CsAgPtF<sub>6</sub> (space group P312) | rev-vdW-DF2 (remark: doubtful) | electron band mass: 3.43 m_0
Ba<sub>4</sub>BiTeSBr (space group I-4m2) | r2SCAN | electron band mass: 0.38 m_0
Pb<sub>2</sub>AlTaO<sub>6</sub> (space group Fm-3m) | LDA | electron band mass: 0.26 m_0
Cd<sub>2</sub>Zn<sub>4</sub>S<sub>5</sub>Se (space group R3m) | vdW-DF-cx | electron band mass: 0.14 m_0
ordered Na<sub>0.25</sub>Li<sub>0.75</sub>HSe (space group C2) | optB88-vdW | electron band mass: 0.39 m_0
MgGeSe2 (space group P-3m1) | PBEsol | electron band mass: 0.15 m_0
ordered Mg<sub>1.5</sub>Zn<sub>0.5</sub>OS (space group Pmm2) | LDA | electron band mass: 0.30 m_0
NaAgC<sub>2</sub> (space group P4/mmm) | mBJ | electron band mass: 0.45 m_0
CsRb<sub>2</sub>As (space group Fm-3m) | SCAN | electron band mass: 0.17 m_0
KNa2BiBr6 (space group R3) | WC | electron band mass: 1.33 m_0
Al2SnSe (space group I-42d) | r2SCAN (remark: doubtful) | electron band mass: 0.11 m_0
Ag<sub>2</sub>ZnSiS<sub>2</sub>Se<sub>2</sub> (space group C2) | PBEsol | electron band mass: 0.14 m_0
Li<sub>2</sub>ZnSiSe<sub>2</sub>S<sub>2</sub> (space group C2) | HSE06 | electron band mass: 0.48 m_0
NaBeBi (space group P6<sub>3</sub>/mmc) | HSE06 (remark: doubtful) | electron band mass: 0.13 m_0
cadmium gallate (space group P-42m) | TASK | electron band mass: 0.33 m_0
CaMgBiCl (space group R-3m) | rVV10 | electron band mass: 0.13 m_0
ordered CdGe<sub>0.5</sub>Si<sub>0.5</sub>AsP (space group C2) | r2SCAN | electron band mass: 0.10 m_0
SrHOBr (space group P6<sub>3</sub>mc) | PBEsol | electron band mass: 0.34 m_0
MgAg<sub>2</sub>SiSSe<sub>3</sub> (space group Cm) | r2SCAN | electron band mass: 0.19 m_0
KNa<sub>2</sub>AuSe<sub>2</sub> (space group Pnnm) | PBEsol | electron band mass: 0.82 m_0
AgMg<sub>2</sub>AlO<sub>4</sub> (space group I-42m) | r2SCAN | electron band mass: 0.35 m_0
Ag2HgSiOTe3 (space group Cm) | PBEsol (remark: doubtful: the gap is so narrow that the bands may be inverted) | electron band mass: 0.11 m_0
Sc<sub>2</sub>GaCu<sub>3</sub>O<sub>6</sub> (space group C2/m) | MS-B86bl | electron band mass: 0.68 m_0
KPbTlBr6 (space group P312) | HSE06 | electron band mass: 0.96 m_0
Ba<sub>2</sub>Ag<sub>5</sub>BiSe<sub>6</sub> (space group C2/m) | rev-vdW-DF2 | electron band mass: 0.45 m_0
ordered Cd<sub>0.75</sub>Zn<sub>0.25</sub>Se<sub>0.75</sub>Te<sub>0.25</sub> (space group P3m1) | r2SCAN-L | electron band mass: 0.10 m_0
Cs<sub>2</sub>CaThSe<sub>4</sub> (space group P2/m) | r2SCAN | electron band mass: 0.64 m_0
Ge<sub>2</sub>NiCl<sub>6</sub> (space group P-3) | r2SCAN+rVV10 | electron band mass: 2.64 m_0
NaAlSe<sub>2</sub> (space group R-3m) | r2SCAN | electron band mass: 0.37 m_0
ordered CaMgSe<sub>0.25</sub>S<sub>0.25</sub>Te<sub>1.5</sub> (space group Pm) | PBEsol | electron band mass: 0.24 m_0
Br4LiNaSr (space group Cm) | r2SCAN | electron band mass: 0.37 m_0
NaIrTe<sub>2</sub> (space group P-3m1) | PBEsol | electron band mass: 0.22 m_0